Simulation summary

With HSE06, we obtain for Cd2Zn3S2Te3 (R3m) (+2.4% biaxial strain in the (0001) plane, other dimensions held) a computed band gap of 1.02 eV. With r²SCAN, we obtain for tetragonal ZrAgAl2 (P4/mmm) a resistivity times mean free path, ρλ (in the basal plane) of 19.44 10⁻¹⁶ Ω m² and a resistivity times mean free path, ρλ (along c) of 10.85 10⁻¹⁶ Ω m². Calculations on trigonal Ti2Si3C5 (P3m1) with HSE06 yield a computed smallest direct gap of 1.485 eV and a hole mass (harmonic mean over directions) of 0.594 m_e. Calculations on trigonal RbHgAlF6 (P312) with SevenNet-0 (machine-learned potential) yield a formation energy of -2.68 eV per atom. Calculations on tetragonal Sc3InN4 (I4/mmm) (-2% uniaxial strain parallel to [001]) with GGA-PBEsol yield an energy relative to the unstrained cell of 4.784 meV/atom and a uniaxial stress, positive in tension of -6.705 GPa. Calculations on monoclinic Ca5S4Se (C2/m) with PET-OMat-S (machine-learned potential) yield a shear modulus (Hill average) of 36.85 GPa, a Young's modulus (Hill average) of 89.50 GPa, a Poisson's ratio (Hill average) of 0.214, a longitudinal speed of sound in a polycrystal of 5.994 km/s, a transverse speed of sound in a polycrystal of 3.615 km/s and an elastic Debye temperature of 412.5 K. Calculations on trigonal KIrS2 (P3m1) with r²SCAN yield a hole mass (harmonic mean over directions) of 1.013 m_e. Calculations on trigonal Al3As2P (P3m1) with LDA yield a volume of 21.6 Å³ per atom. Calculations on hexagonal MgCu3B (P6_3/mmc) with LAK (remark: doubtful: it includes the strain energy of another functional's geometry) yield a formation energy of 0.13 eV per atom. With r²SCAN, we obtain for cubic Ba2FeWO6 (Fm-3m) a lowest optical phonon at the zone centre (negative if imaginary) of 102.5 cm⁻¹. With GLLB-SC, we obtain for hexagonal Zr2N2Se (P6_3/mmc) ((0001) biaxial strain, ε = +1%) a computed band gap of 1.44 eV. Calculations on YPdZnGa2 (I-4m2) with GGA-PBEsol yield a lowest optical phonon at the zone centre (negative if imaginary) of 63.53 cm⁻¹, a resistivity from phonons at 300 K (in the basal plane) of 25.09 μΩ cm, a resistivity from phonons at 300 K (along c) of 21.21 μΩ cm, an electron-phonon coupling constant λ of 0.623 and an electrons' mean free path at 300 K of 5.062 nm.